Q: What does r2SCAN-D4//ωB97X-D3(BJ) give for the gas-phase dissociative ionization e⁻ + ZnMe2 → ZnMe + CH3⁺ + 2 e⁻ (remark: not checked against measurements)?
A: The thermochemical reaction threshold ΔE(0 K) is 13.09 eV.

Task: estimate the B2GP-PLYP-D3(BJ)//ωB97X-D3(BJ) result for dissociative ionization of gas-phase CoOCl by electron impact to give CoO⁺ + Cl + 2e⁻ (remark: not checked against measurements).
Answer: thermochemical reaction threshold ΔE(0 K) 12.79 eV